crystal  system  functional  remark  298 K reaction entropy at 1 bar [J/(mol K)]  ΣZPE(products) − ΣZPE(reactants) [kJ mol⁻¹]
gas-phase abstraction CuI + H → Cu + HI  -  ωB97X-D3(BJ)  -  2.4  12.7
gas-phase silylation Ni(CH2CHCH2)Cp + Si2H6 → Ni(SiH3)Cp + SiH3CH2CHCH2  -  ωB97X-D3(BJ)  -  68.7  -2.3
vapor-phase conversion of BF3 and AlCl3 into BClF2 and AlCl2F by exchange of ligands  -  ωB97X-D3(BJ)  -  18.6  -1.7
gas-phase reaction CH3CH2SH + SiH(NH2)3 → H2 + Si(NH2)3(SCH2CH3)  second reactant: a molecular model of a hydride on nitride; surface modeled: silicon nitride  ωB97X-D3(BJ)  -  -60.0  -11.9
reaction of BCl$_{3}$ with HCOOH to form BCl$_{2}$OCHO and HCl in the gas phase  -  ωB97X-D3(BJ)  -  -4.6  -10.6
gas-phase oxidative addition Ru(C2H5)Cp(CO) + SiH2Cl2 → Ru(SiH2Cl)(C2H5)CpCl(CO)  -  ωB97X-D3(BJ)  the bond is only partly broken in the product  -184.7  11.8
gas-phase abstraction CuCl + H → Cu + HCl  -  ωB97X-D3(BJ)  -  1.0  15.5
gas-phase protolysis Ir(acac)(cod) + N2H4 → Ir(NH2NH)(cod) + Hacac  Hacac: acetylacetone (enol), acac: acetylacetonate, cod: 1,5-cyclooctadiene  ωB97X-D3(BJ)  -  25.5  -2.0
gas-phase reaction MoO2Br2 + SiH3NHSiH3 → MoO2(N(SiH3)2)Br + HBr  second reactant: a molecular model of an imide bridge; surface modeled: silicon nitride  ωB97X-D3(BJ)  -  -25.5  -10.5
the gas-phase addition OsO4 + NH3 → OsO2(NH2O)(OH)  -  ωB97X-D3(BJ)  -  -121.3  12.1
reaction of MoO$_{2}$Br$_{2}$ with HI to form MoO$_{2}$BrI and HBr in the gas phase  -  ωB97X-D3(BJ)  -  5.1  1.3
the gas-phase addition WOF4 + H2 → WH(OH)F4  -  ωB97X-D3(BJ)  -  -100.7  22.7
the gas-phase ligand exchange MoHCp(CO)3 + AlH3 → MoH2(CO)3 + AlH2Cp  -  ωB97X-D3(BJ)  a species has a lower, rearranged form  50.8  0.9
gas-phase formation of Ga(CH$_{3}$)$_{2}$Cl and Ti(CH$_{3}$)Cl$_{3}$ from Ga(CH$_{3}$)$_{3}$ and TiCl$_{4}$ via ligand exchange  -  ωB97X-D3(BJ)  -  15.8  -0.6
reaction of WF$_{6}$ with CH$_{3}$OH to form W(CH$_{3}$O)F$_{5}$ and HF in the gas phase  -  ωB97X-D3(BJ)  -  6.4  -5.7
the gas-phase protolysis Cu(acac)2 + HI → Cu(acac)I + Hacac  Hacac: acetylacetone (enol), acac: acetylacetonate  ωB97X-D3(BJ)  -  46.8  13.7
gas-phase reaction Si(CH3)3(OCH3) + Si(OH)(CH3)(OSiH3)2 → Si(CH3)(OSiH3)2(OSi(CH3)3) + CH3OH  second reactant: a molecular model of a silanol beside a methyl; surface modeled: a low-k organosilicate  ωB97X-D3(BJ)  -  -36.2  2.9
gas-phase ligand exchange Ru(CH3)Cp(CO)2 + BH3 → RuHCp(CO)2 + BH2CH3  -  ωB97X-D3(BJ)  -  26.8  1.7
the gas-phase abstraction Ru(EtCp)(dmpd) + OH → Ru(cyclo[C(CH2CH2)CHCHCHCH])(dmpd) + H2O  dmpd: 2,4-dimethylpentadienyl  ωB97X-D3(BJ)  -  1.2  -0.7
gas-phase reaction HfCp2Cl2 + cyclo[OSiH2OSiH2] → Hf(OSiH2OSiH2Cl)Cp2Cl  second reactant: a molecular model of a siloxane ring of two Si; surface modeled: silica  ωB97X-D3(BJ)  -  -152.8  3.0
gas-phase oxidative addition Rh(C2H4)Cp + NH3 → RhH(C2H4)(NH2)Cp  -  ωB97X-D3(BJ)  -  -151.5  5.6
gas-phase formation of BHCl$_{2}$ and SiH$_{3}$Cl from BCl$_{3}$ and SiH$_{4}$ via ligand exchange  -  ωB97X-D3(BJ)  -  24.5  5.9
gas-phase protolysis Rh(cod)Cp + N2H4 → Rh(NH2NH)(cod) + CpH  cod: 1,5-cyclooctadiene  ωB97X-D3(BJ)  -  10.7  -4.3
reaction of TaI$_{5}$ with N$_{2}$H$_{4}$ to form Ta(NH$_{2}$NH)I$_{4}$ and HI in the gas phase  -  ωB97X-D3(BJ)  -  -6.1  -13.1
reaction of BBr$_{3}$ with HCOOH to form BBr$_{2}$OCHO and HBr in the gas phase  -  ωB97X-D3(BJ)  -  -4.4  -11.1
gas-phase addition pathway from WOCl4 + H2O to W(OH)2Cl4  -  ωB97X-D3(BJ)  -  -144.3  6.8
gas-phase protolysis Mo(CH2CHCH2)Cp(CO)2 + N2H4 → Mo(NH2NH)Cp(CO)2 + CH3CHCH2  -  ωB97X-D3(BJ)  -  21.2  -2.6
reaction of SiH$_{3}$N(CH$_{3}$)$_{2}$ with HI to form SiH$_{2}$IN(CH$_{3}$)$_{2}$ and H$_{2}$ in the gas phase  -  ωB97X-D3(BJ)  -  -32.4  -4.1
gas-phase silyl group transfer between Zn(CH$_{3}$)$_{2}$ and Si$_{2}$H$_{6}$ producing Zn(SiH$_{3}$)(CH$_{3}$) and SiH$_{3}$CH$_{3}$  -  ωB97X-D3(BJ)  -  -0.2  3.0
the gas-phase reaction SiCl(CH3)3 + cyclo[NHSiH2NHSiH2] → Si(CH3)3(cyclo[NSiH2NHSiH2]) + HCl  second reactant: a molecular model of a silazane ring of two Si; surface modeled: silicon nitride  ωB97X-D3(BJ)  a structure keeps a stray imaginary mode  -2.1  -10.1
the gas-phase protolysis Al(N(CH3)2)3 + HI → Al(N(CH3)2)2I + HN(CH3)2  -  ωB97X-D3(BJ)  -  37.3  15.8
reaction of Ga(CH$_{3}$)$_{3}$ with CH$_{3}$OH to form Ga(CH$_{3}$O)(CH$_{3}$)$_{2}$ and CH$_{4}$ in the gas phase  -  ωB97X-D3(BJ)  -  -20.9  0.4